Calculated properties

crystal	symmetry	case	theory	remark	E<sub>form</sub> [eV/atom]
Al<sub>4</sub>N<sub>3</sub>P	Pm, #6	-	DFT (PBEsol)	-	-1.06
Cu<sub>3</sub>Ag	P4/nmm, #129	-	MACE-MPA-0 (machine-learned potential)	-	0.05
Al<sub>2</sub>AsBi	I-42d, #122	-	PET-OMAD-S (machine-learned potential)	-	-0.13
Sc5NO5	C2/m	-	DFT (r2SCAN)	-	-3.32
HgInAu<sub>4</sub>Ag<sub>2</sub>Mg<sub>4</sub>	P2/m, #10	-	rev-vdW-DF2	doubtful: it includes the strain energy of another functional's geometry	-0.39
La2Ni3Si2	C2/m	-	hybrid DFT (HSE06)	doubtful: it includes the strain energy of another functional's geometry	-0.63
PbSnNb	Cc, #9	-	hybrid DFT (HSE06)	-	-0.04
GaIn<sub>2</sub>As<sub>2</sub>Sb	I-4m2, #119	-	r2SCAN+rVV10+SOC	doubtful: it includes the strain energy of another functional's geometry	-0.27
ordered MoS<sub>1.2</sub>Se<sub>0.8</sub>	Cm, #8	isolated sheet, 1 layer	r2SCAN+D3(BJ)-ATM	doubtful: it includes the strain energy of another functional's geometry	-0.88
ordered AgBS<sub>0.5</sub>Se<sub>1.5</sub>	C2, #5	-	DFT (PBEsol)	-	-0.12
Rh5Pt2	I4/mmm	-	SevenNet-0 (machine-learned potential)	-	0.01
Co2AgSn4	R-3m	-	hybrid DFT (HSE06)	doubtful: it includes the strain energy of another functional's geometry	0.15
Ba3Sr3SnPb2Ge3	C2	-	DFT (r2SCAN)	-	-0.72
Rh<sub>4</sub>Co<sub>4</sub>Ru	Cm, #8	-	TM	doubtful: it includes the strain energy of another functional's geometry	0.11
Cu<sub>3</sub>Pt<sub>2</sub>Ag<sub>3</sub>	C2/m, #12	-	BEEF-vdW	-	0.02
HgRh<sub>3</sub>PdLa	R3m, #160	-	DFT (PBEsol)	-	-0.33
AgMgSr<sub>2</sub>	P4/mmm, #123	-	mBEEF	doubtful: it includes the strain energy of another functional's geometry	-0.15
hafnium diselenide	R-3m, #166	-	r2SCAN+D3(BJ)	-	-1.55
HfZrO4	P4/nbm	-	TM	doubtful: it includes the strain energy of another functional's geometry	-3.57
CuNi<sub>2</sub>	I4<sub>1</sub>/amd, #141	-	MACE-MPA-0 (machine-learned potential)	-	0.04
BaMgAu	P4/nmm	-	DFT (LDA)	doubtful: it includes the strain energy of another functional's geometry	-0.56
InScYN<sub>3</sub>	P4/nmm, #129	-	PET-MAD-S 1.6 (machine-learned potential)	-	-1.36
Rh<sub>5</sub>MoV<sub>4</sub>	P4/mmm, #123	-	hybrid DFT (HSE06)	-	-0.42
RbK2I3	Immm	-	r2SCAN+rVV10+SOC	doubtful: it includes the strain energy of another functional's geometry	-1.88
ordered Sn<sub>1.25</sub>Ge<sub>0.25</sub>Si<sub>0.5</sub>C	P1, #1	-	DFT (r2SCAN)	-	0.63
Pd3Se	Cmcm	-	r2SCAN+SOC	doubtful: it includes the strain energy of another functional's geometry	-0.19
Sn<sub>2</sub>Nb	I4/mmm, #139	-	DFT (r2SCAN)	-	-0.06
CaZn2AlSi	Imm2	-	optPBE-vdW	doubtful: it includes the strain energy of another functional's geometry	-0.34
Ga<sub>3</sub>Co<sub>6</sub>Fe	P2<sub>1</sub>/m, #11	-	DFT (PBEsol)	-	-0.17
ZrSn3Se8	P2/m	-	MACE-MPA-0 (machine-learned potential)	doubtful: it includes the strain energy of another functional's geometry	-0.56
ordered Hf<sub>0.75</sub>Zr<sub>0.25</sub>TiGe	Amm2, #38	-	DFT (r2SCAN)	-	-0.74
orthorhombic hafnium molybdate	-	-	TM	doubtful: it includes the strain energy of another functional's geometry	-2.36